{"compound": "AsNaSSe", "space_group": "Cc", "system": "Mg replacing Na (MgNa), 1 in every 8 substituted", "method": "LDA", "remark": "doubtful: the cells may differ in a second way, such as a distortion that only some of them made, so their differences needn't come from the stated change", "substitution energy [eV]": -0.49}
{"compound": "MgPbSe₂", "space_group": "R3m", "system": "Bi replacing Mg (BiMg), 1 in every 7 substituted", "method": "optB88-vdW", "remark": "doubtful: it includes the strain energy of another functional's geometry", "substitution energy [eV]": 2.52}
{"compound": "cubic dititanium carbide", "system": "La replacing Ti (LaTi), 1 in every 32 substituted", "method": "HSE", "remark": "doubtful: it includes the strain energy of another functional's geometry", "substitution energy [eV]": 3.35}
{"compound": "B2 CoFe", "space_group": "Pm-3m", "system": "Bi substituting for Fe, 1 in 16", "method": "GGA-PBEsol", "substitution energy [eV]": 2.18}
{"compound": "Al₈Cu₂IrRu", "space_group": "P422", "system": "Co replacing Cu (CoCu) (next to 8 Al and 2 Ru), 1 in every 8 substituted", "method": "SevenNet-0 (machine-learned potential)", "substitution energy [eV]": -0.75}
{"compound": "C15 NbCr2", "space_group": "Fd-3m", "system": "Na substituting for Cr, 1 in 16", "method": "r²SCAN", "substitution energy [eV]": 4.26}
{"compound": "GaTaV₂", "space_group": "P4/mmm", "system": "Si replacing Ga (Si_Ga), 1 in every 8 substituted", "method": "PET-MAD-S 1.6 (machine-learned potential)", "substitution energy [eV]": -0.59}
{"compound": "Au₃Pd₈", "space_group": "C2/m", "system": "Pt replacing Au (PtAu) (next to 12 Pd), 1 in every 9 substituted", "method": "HSE", "remark": "doubtful: the cells may differ in a second way, such as a distortion that only some of them made, so their differences needn't come from the stated change", "substitution energy [eV]": 0.35}
{"compound": "NbTeBr3", "space_group": "P2/c", "system": "Se substituting for Te, 1 in 8", "method": "LDA", "remark": "doubtful: it includes the strain energy of another functional's geometry", "substitution energy [eV]": -0.42}
{"compound": "ordered PbS₀.₈₇₅Se₀.₁₂₅", "space_group": "Cmmm", "system": "I replacing S (IS) (site 2 of 3), 1 in every 14 substituted", "method": "MACE-MPA-0 (machine-learned potential)", "substitution energy [eV]": 0.36}
{"compound": "keithconnite (Pd₂₀Te₇)", "system": "Bi replacing Pd (BiPd) (site 3 of 4), 1 in every 20 substituted", "method": "GGA-PBEsol", "substitution energy [eV]": 0.72}
{"compound": "YScPd4Sn2", "space_group": "R-3m", "system": "In substituting for Sn, 1 in 8", "method": "HSE", "substitution energy [eV]": 0.20}
{"compound": "NiPdY₆", "space_group": "Pmc2₁", "system": "Sc replacing Y (ScY) (site 2 of 4), 1 in every 24 substituted", "method": "SevenNet-0 (machine-learned potential)", "substitution energy [eV]": 0.00}
{"compound": "BeSe₂Zn", "space_group": "P4̄m2", "system": "Cl replacing Se (ClSe), 1 in every 16 substituted", "method": "GGA-PBEsol", "substitution energy [eV]": 1.76}
{"compound": "AgCuK₂Te₂", "space_group": "P6̄m2", "system": "Sr replacing K (SrK), 1 in every 8 substituted", "method": "GGA-PBEsol", "remark": "doubtful", "substitution energy [eV]": -0.09}
{"compound": "Ag2HgSiS4", "space_group": "Pmn21", "system": "In substituting for Hg, 1 in 4", "method": "r²SCAN", "substitution energy [eV]": -0.12}
{"compound": "NbS₈Se₂Sn₄", "space_group": "P3̄m1", "system": "Bi replacing Sn (BiSn) (next to 3 S and 3 Se), 1 in every 16 substituted", "method": "rVV10", "substitution energy [eV]": 1.05}
{"compound": "PdPtSi", "space_group": "P4/nmm", "system": "In replacing Si (InSi), 1 in every 8 substituted", "method": "HSE", "substitution energy [eV]": 0.45}
{"compound": "Ge₄Pd₃", "space_group": "R3̄m", "system": "Co replacing Pd (CoPd) (next to 7 Ge and 1 Pd), 1 in every 12 substituted", "method": "PET-OMat-S (machine-learned potential)", "substitution energy [eV]": 0.38}
{"compound": "Nb₆RhW", "space_group": "Pm3̄", "system": "Mn replacing W (MnW), 1 in every 4 substituted", "method": "HSE", "substitution energy [eV]": 1.74}
{"compound": "AgLa₂Si₃", "space_group": "Fmmm", "system": "Ba replacing La (BaLa) (next to 4 Ag and 8 Si), 1 in every 8 substituted", "method": "r²SCAN", "substitution energy [eV]": 1.06}
{"compound": "A15 Nb3Si", "space_group": "Pm-3n", "system": "As substituting for Si, 1 in 8", "method": "r²SCAN+SOC", "substitution energy [eV]": -0.13}
{"compound": "ordered PtS₁.₆Se₀.₄", "space_group": "P3̄m1", "system": "Sb replacing Se (SbSe), 1 in every 6 substituted", "method": "optB86b-vdW", "remark": "doubtful: it includes the strain energy of another functional's geometry", "substitution energy [eV]": 0.56}
{"compound": "MoReS₃Te", "space_group": "Pm", "system": "Bi replacing Mo (BiMo) (3-fold site), 1 in every 4 substituted", "method": "r²SCAN+rVV10", "substitution energy [eV]": 4.07}